Calculations on CuMnO2 (space group C2/m) with r2SCAN+U yield a C11 of 134 GPa, a C12 of 57.5 GPa, a C13 of 91.1 GPa, a C22 of 259 GPa, a C23 of 109 GPa and a C33 of 400 GPa.
Calculations on Mg2Co3O8 (space group P63mc) with r2SCAN+U yield a C11 of 319 GPa, a C12 of 130 GPa, a C13 of 105 GPa, a C33 of 209 GPa and a C44 of 53.5 GPa.
With r2SCAN, we obtain for Cu2Ca5 (space group C2/c, monoclinic) a C11 of 37.8 GPa, a C12 of 17.1 GPa, a C13 of 19.0 GPa, a C22 of 42.8 GPa, a C23 of 22.1 GPa and a C33 of 44.5 GPa.
With r2SCAN, we obtain for Sn5Ni2La4 (space group C2/m, monoclinic) a C46 of 6.1 GPa.
With r2SCAN, we obtain for Al2Mo3Nb3 (space group R32, rhombohedral) a C11 of 316 GPa, a C12 of 130 GPa, a C13 of 147 GPa, a C33 of 310 GPa, a C44 of 105 GPa and a C14 of 24.8 GPa.
Calculations on cesium tetrathioantimonate (space group Pnma, orthorhombic) with r2SCAN+rVV10 yield a C11 of 28.7 GPa, a C12 of 14.0 GPa, a C13 of 10.5 GPa, a C22 of 25.4 GPa, a C23 of 12.0 GPa and a C33 of 28.5 GPa.
With r2SCAN, we obtain for Mo2RhCsO8 (space group P-3m1, trigonal) a C11 of 94.4 GPa, a C12 of 50.7 GPa, a C13 of 17.2 GPa, a C33 of 25.4 GPa, a C44 of 20.2 GPa and a C14 of 2.3 GPa.
Calculations on Sn2In3IrLa3 (space group P-62m, hexagonal) with r2SCAN yield a C11 of 114 GPa, a C12 of 41.4 GPa, a C13 of 46.5 GPa, a C33 of 130 GPa and a C44 of 56.6 GPa.